Simulation summary

With ωB97M-V/C-PCM//B3LYP-D4, we obtain for OH⁻-mediated Si–O bond scission in aqueous Si(OH)3-OSn(OH)3 (a molecular model of tin silicate) (3 further explicit waters, etchant at 1 mol/L, associative path) (remark: this method missed its lab check; the change with temperature is unreliable; the metal has fewer neighbors than in many solids, so may react far more easily than its film; the metal may hold too few waters; forms with a further bridge, which can be much lower, were left out) a base-10 logarithm of the per-bond Eyring rate in s⁻¹ at 80 °C and an etchant concentration of 1 mol L⁻¹ of 1.9.